PET-OMat-S (machine-learned potential) run on Cs2Au2Br5Cl [Fmm2, no. 42], +3% biaxial strain in (001), no Poisson relaxation finished: energy difference ΔE with respect to the unstrained lattice = 4.355 meV per atom, mean in-plane normal stress in the tension-positive convention = 0.556 GPa